Calculated properties

| Compound | Space group | Case | Theory | Remark | Result |
|---|---|---|---|---|---|
| Ta4Ir5Al | P2/m | (001) surface | RPBE | - | adsorption energy of H by RPBE -0.34 eV |
| β-OsP4 | P-1 | - | RPBE | - | adsorption energy of H by RPBE -0.47 eV |
| VW$_6$MnZn$_8$Al$_{16}$(001) surface | Pm | - | RPBE | - | adsorption energy of H by RPBE -0.40 eV |
| Mo$_4$AgB$_4$Sb(010) surface | C222$_1$ | - | RPBE | - | adsorption energy of H by RPBE 0.52 eV |
| SrSi$_8$As$_3$(100) surface | C2/m | - | RPBE | - | adsorption energy of H by RPBE -0.84 eV; adsorption energy of OH by RPBE -2.39 eV; adsorption energy of H less that of OH by RPBE 1.55 eV |
| Na2Pt2CuAg | C2/m | (10-1) surface | RPBE | - | adsorption energy of H by RPBE -0.38 eV; adsorption energy of OH by RPBE -0.12 eV; adsorption energy of H less that of OH by RPBE -0.25 eV |
| Pd$_5$Bi(0001) surface | P-3m1 | slab: large | RPBE | - | adsorption energy of H by RPBE -0.36 eV; adsorption energy of S by RPBE -0.79 eV; adsorption energy of H less that of S by RPBE 0.43 eV |
| Ta2ReAu | P4/nmm | (001) surface, slab: large | RPBE | - | adsorption energy of H by RPBE 0.05 eV |
| TiW$_5$Ge$_2$(001) surface | Pmma | slab: large | RPBE | - | adsorption energy of H by RPBE 0.21 eV |
| Ni$_6$SnSb(001) surface | Pmm2 | - | RPBE | - | adsorption energy of H by RPBE -0.59 eV; adsorption energy of Cl by RPBE -0.50 eV; adsorption energy of H less that of Cl by RPBE -0.09 eV |
| ZrCl$_2$(100) surface | P-1 | - | RPBE | relaxed again to a c axis 21% longer than its try's | adsorption energy of H by RPBE -0.62 eV |
| MoGaAl | Amm2 | (001) surface | RPBE | - | adsorption energy of H by RPBE -0.11 eV |
| antifluorite Rh$_2$As(111) surface | - | - | RPBE | - | adsorption energy of H by RPBE 0.24 eV |
| Zr$_3$Si$_2$As$_4$(001) surface | P4/nmm | slab: large | RPBE | - | adsorption energy of H by RPBE -0.23 eV |
| NpHO(0001) surface | R-3m | - | RPBE | - | adsorption energy of H by RPBE 0.29 eV |
| L21-Ni$_2$TiAl(110) surface | - | - | RPBE | - | adsorption energy of H by RPBE -0.60 eV; adsorption energy of N by RPBE -1.56 eV; adsorption energy of H less that of N by RPBE 0.95 eV |
| MgMn$_4$N$_5$(10-110) surface | R-3m | - | RPBE | - | adsorption energy of H by RPBE -0.61 eV |
| KSrRh3PtBi4 | P-1 | (010) surface, slab: large | RPBE | relaxed again into space group P2_1/m, with a volume 8% larger than its try's | adsorption energy of H by RPBE -0.15 eV; adsorption energy of S by RPBE -0.85 eV; adsorption energy of H less that of S by RPBE 0.70 eV |
| TaPd5Te2 | I4/mmm | (001) surface | RPBE | - | adsorption energy of H by RPBE 1.04 eV |
| Ni$_2$TiSn(110) surface | Fm-3m | - | RPBE | - | adsorption energy of H by RPBE -0.72 eV; adsorption energy of CO by RPBE -1.59 eV; adsorption energy of H less that of CO by RPBE 0.87 eV |
| Nb$_3$N$_2$(001) surface | I4/mmm | slab: large | RPBE | - | adsorption energy of H by RPBE 0.23 eV; adsorption energy of CO by RPBE -0.63 eV; adsorption energy of H less that of CO by RPBE 0.86 eV |
| LiYSi(001) surface | P4/nmm | slab: large | RPBE | - | adsorption energy of H by RPBE 0.03 eV; adsorption energy of CO by RPBE -0.79 eV; adsorption energy of H less that of CO by RPBE 0.81 eV |
| TiRu$_7$O$_{16}$(100) surface | Immm | - | RPBE | - | adsorption energy of H by RPBE -1.04 eV |
| PdAu4 | I4/m | (121) surface, slab: large | RPBE | - | adsorption energy of H by RPBE 0.02 eV; adsorption energy of O by RPBE 2.44 eV; adsorption energy of H less that of O by RPBE -2.42 eV |
| RuIr(0001) surface | R-3m | slab: large | RPBE | - | adsorption energy of H by RPBE -0.27 eV |
| Co$_3$Ni$_2$Al$_5$(11-20) surface | R-3m | - | RPBE | - | adsorption energy of H by RPBE -0.49 eV; adsorption energy of N by RPBE -0.14 eV; adsorption energy of H less that of N by RPBE -0.35 eV |
| VNi$_5$Ge$_3$(10-10) surface | P6$_3$/mcm | slab: large | RPBE | - | adsorption energy of H by RPBE -0.42 eV; adsorption energy of S by RPBE -1.12 eV; adsorption energy of H less that of S by RPBE 0.70 eV |
| Mo$_3$NiSi$_4$ | R3 | slab: large | RPBE | - | adsorption energy of H by RPBE -0.35 eV; adsorption energy of N by RPBE -0.38 eV; adsorption energy of H less that of N by RPBE 0.03 eV |
| Mg5Si3 | P63/m | (0001) surface, slab: large | RPBE | - | adsorption energy of H by RPBE -0.39 eV |
| MgBe$_2$S$_3$(010) surface | Cc | - | RPBE | - | adsorption energy of H by RPBE 1.81 eV |
| CuInS$_2$(010) surface | Cm | - | RPBE | - | adsorption energy of H by RPBE 0.10 eV |
| Th$_2$(CN$_2$)N$_2$(10-11) surface | P-3m1 | - | RPBE | - | adsorption energy of H by RPBE 0.57 eV |